cubic Sc3GeC (No. 221); r2SCAN meta-GGA (remark: metallic, and in good metals electrons carry most of the heat); Pugh's ductility index (B/G): 1.23; speed of longitudinal sound waves: 7.46 km s⁻¹; transverse sound velocity: 4.66 km s⁻¹; mean acoustic wave velocity: 5.14 km s⁻¹; θD: 590 K; lower limit of lattice thermal conductivity: 1.4 W/m·K
tetragonal ordered BaIn0.5Ga1.5Al2 (No. 115); r2SCAN meta-GGA; 5p-projected electron count per Ba site in the occupied bands: 5.9; occupied Ba 5p band center relative to the Fermi level: -13.76 eV; 5s-projected electron count per In site in the occupied bands: 1.1; occupied In 5s band center relative to the Fermi level: -5.92 eV; 5p-projected electron count per In site in the occupied bands: 2.3; occupied In 5p band center relative to the Fermi level: -3.20 eV
orthorhombic iridium indium boride Ir2InB (No. 44); r2SCAN meta-GGA; formation energy from the elements: -0.21 eV per atom
trigonal ordered W0.75Mo0.25Se0.5S1.5 (No. 156); r²SCAN+rVV10; average Bader volume per W atom: 13.1 Å³; average Bader volume per Mo atom: 12.5 Å³; average Bader volume per Se atom: 22.7 Å³; average Bader volume per S atom: 21.2 Å³
monoclinic sodium neptunium titanium sulfide Na3NpTi2S6 (No. 12); r2SCAN meta-GGA; unscreened plasma frequency: 1.43 eV; RMS Fermi velocity: 1.91 ×10⁵ m/s; bulk resistivity × electron mean free path: 51.2 ×10⁻¹⁶ Ω m²; lowest plasma frequency ωp: 0.36 eV; highest plasma frequency ωp in any direction: 1.93 eV; ρ × λ (best axis): 27.2 ×10⁻¹⁶ Ω m²
monoclinic Rb2BrF7 (No. 15); r²SCAN + SOC; spin splitting of the valence band: 0.00 meV; valence-band linear Rashba/Dresselhaus spin-splitting coefficient: 0.00 eV Å; conduction-band spin splitting: 0.00 meV; conduction-band spin-splitting coefficient α: 0.00 eV Å
Rh3SnB (R-3m); r2SCAN meta-GGA; Vzz at the Rh nucleus: -6.44 ×10²¹ V/m²; rhodium electric field gradient (EFG) asymmetry parameter: 0.22; Vzz at the Sn nucleus: 11.5 ×10²¹ V/m²; tin electric field gradient (EFG) asymmetry parameter: 0.00; Vzz at the B nucleus: -0.57 ×10²¹ V/m²; boron electric field gradient (EFG) asymmetry parameter: 0.00
layered perovskite NaYTiO4 (No. 57); r2SCAN meta-GGA; elastic constant C44: 83.3 GPa; elastic constant C55: 39.6 GPa; elastic constant C66: 54.7 GPa
rhombohedral Ca-Au-Zn-Ga compound CaAu2Zn2Ga2 (No. 166); r2SCAN meta-GGA; L*: 81; a* value: 3; CIELAB b* (+ yellow, − blue): 4; metric chroma C*ab: 5
hexagonal Sc-Cr-Al compound Sc2CrAl3 (No. 194); r2SCAN meta-GGA; average QTAIM charge of Sc: 1.40 e; average QTAIM charge of Cr: -0.80 e; average QTAIM charge of Al: -0.67 e
monoclinic palladium platinum germanide Pd8Pt2Ge (No. 12); r2SCAN meta-GGA; absorptive part of the interband relative permittivity at 3 eV: 11; absorptive part of the interband relative permittivity at 5 eV: 5.1
CeCu6O8Br (Fm-3m); r2SCAN meta-GGA; average QTAIM charge of Ce: 2.40 e; average QTAIM charge of Cu: 1.17 e; average QTAIM charge of O: -1.09 e; average QTAIM charge of Br: -0.71 e